Compound, Space group, System, Method, Result
CsLaCdTe3, Cmcm, +0.75% uniaxial strain along [100], PET-OMat-S (machine-learned potential), "E_strained − E_unstrained 0.258 meV atom⁻¹; σ (uniaxial, tension positive) 0.262 GPa"
Ga4AlAsP4, Imm2, +4.5% shear strain between [100] and [010], GFN1-xTB (tight binding), E_strained − E_unstrained 3.688 meV atom⁻¹; shear stress τ 1.175 GPa
φ-AgIn₂, -, under uniaxial strain of +1% in the [110] direction, MACE-MPA-0 (machine-learned potential), "E_strained − E_unstrained 0.212 meV atom⁻¹; σ (uniaxial, tension positive) 0.290 GPa"
LiCdInSe₃, No. 8, +3% (010) biaxial strain, r²SCAN, E_strained − E_unstrained 9.894 meV atom⁻¹; average in-plane stress (tensile positive) 1.903 GPa
Pd₅Cu, No. 65, +1.5% (001) biaxial strain, PET-OMAD-S (machine-learned potential), E_strained − E_unstrained 2.090 meV atom⁻¹; average in-plane stress (tensile positive) 1.550 GPa
Cd2Hg2S3Se, Pm, -0.75% biaxial strain in the (010) plane, LDA, E_strained − E_unstrained 0.670 meV atom⁻¹; average in-plane stress (tensile positive) -0.566 GPa
LiH₄PCO₃, No. 14, "ε = +2.4% along [010], all other strain components zero", rVV10, "E_strained − E_unstrained 0.861 meV atom⁻¹; σ (uniaxial, tension positive) 1.101 GPa"
KTaO₃, No. 221, [110]–[001] shear strain: +2.25%, vdW-DF2, E_strained − E_unstrained 2.048 meV atom⁻¹; shear stress τ 2.154 GPa
chalcopyrite CuInSe2, I-42d, +5.4% shear strain between [001] and [100], r²SCAN, E_strained − E_unstrained 7.462 meV atom⁻¹; shear stress τ 1.792 GPa
NbAu₅, No. 65, +1% (001) biaxial strain, PET-OMat-S (machine-learned potential), E_strained − E_unstrained 1.005 meV atom⁻¹; average in-plane stress (tensile positive) 0.873 GPa
FePt₄Ni₄, No. 139, "ε = -2.4% along [100], all other strain components zero", EAM (force field), "E_strained − E_unstrained 7.063 meV atom⁻¹; σ (uniaxial, tension positive) -7.897 GPa"
HfMn2Ni9, P4/mmm, -0.75% uniaxial strain along [100], PET-OMat-S (machine-learned potential), "E_strained − E_unstrained 0.321 meV atom⁻¹; σ (uniaxial, tension positive) -1.132 GPa"